{"formula": "hexagonal Na3Bi", "sg": "P63/mmc", "case": "(10-10) surface, 14.0 Å film", "xc": "LAK", "remark": "doubtful: it includes the strain energy of another functional's geometry", "surface formation energy [J/m^2]": 0.6}
{"formula": "VSnSe4", "sg": "C2/m", "case": "2D sheet, 1 layer", "xc": "r2SCAN+rVV10", "remark": "doubtful: it includes the strain energy of another functional's geometry", "ΔEf [eV/atom]": -0.5}
{"formula": "chalcopyrite CGSe", "case": "(110)-oriented surface, 3.9 Å film", "xc": "DFT (LDA)", "electron affinity (EA) [eV]": 3.9, "experiment": "CuGaSe2 (I-42d): electron affinity 4 eV"}
{"formula": "Li2LuIn", "sg": "Fm-3m", "xc": "DFT (PBE)", "N(E) within ~0.2 eV of EF [states/eV per atom]": 0.221, "Fermi-surface average of vF [10⁵ m/s]": 4.025}
{"formula": "Hf2ZrCN2", "sg": "P3m1", "case": "neutral nitrogen monovacancy (V_{N}) (next to 6 Hf), 24-atom cell", "xc": "DFT (PBE)", "N(E) within ~0.4 eV of EF [states/eV per atom]": 0.274}
{"formula": "InAl4P3As2", "sg": "Cm", "case": "neutral Al-on-As antisite (site 1 of 2), 30-atom cell", "xc": "DFT (r2SCAN)", "avg. 1NN radial relaxation around the defect (+ outward, − inward) [Å]": 0.093, "maximum atomic displacement in the host lattice [Å]": 0.150}
{"formula": "BiSbI6", "sg": "R3", "case": "2D sheet, 2 layers", "xc": "hybrid DFT (HSE06)", "ionization potential (IP) [eV]": 6.6}
{"formula": "Ti3GeO8", "sg": "P3m1", "xc": "DFT (PBEsol)", "remark": "doubtful: the cell and its end members may not have kept one structure", "mixing energy relative to TiO2 and GeO2 in the P63/mmc structure [meV atom⁻¹]": -26.38}